DFT results

crystal & theory & remark & log10(k/s⁻¹) at 300 °C and 100 Pa N$_{2}$ \\
\hline
gas-phase reaction Zn(N(CH3)2)(C2H5) → ZnH(N(CH3)2) + C2H4 & transition-state theory on PBE0-D3(BJ) with Lindemann falloff & the same calculation in ωB97M-V missed its lab check on main-group rates & -6.2 \\